Sc₂Fe₃Al intermetallic [R3̄m, rhombohedral], (101̄7) facet by r²SCAN => specific surface energy 1.93 J/m2